r²SCAN gives KFe3VO7 (space group P3) a magnetic moment of 0.33 μB/atom.

r²SCAN+U+rVV10 gives NaVMoCl6 (space group P312) a magnetic moment of 0.67 μB/atom.

GGA-PBE gives ScCoGe2 (space group Immm) a magnetic moment of 0.00 μB/atom.

r²SCAN gives Th3HgN (space group Pm-3m) a magnetic moment of 0.00 μB/atom.

r²SCANh gives LaTaN3 (space group P21/c) a magnetic moment of 0.00 μB/atom.

r²SCAN+rVV10 gives Zn2Al2S5 (space group P3m1) a magnetic moment of 0.00 μB/atom.

r²SCAN predicts that RbNaEuNbO5 (space group P4/nmm) has a magnetic moment of 0.00 μB/atom.

GGA-PBE gives Hf2W2C3N (space group P63/mmc) a magnetic moment of 0.00 μB/atom.